Computed values

We ran r2SCAN on K$_{2}$MgCdBr$_{6}$ in P2$_{1}$/m and found that its density ρ is 3.90 g/cm^3, its energy above the convex hull of competing phases is 1 meV/atom and its cohesive energy is 2.89 eV/atom.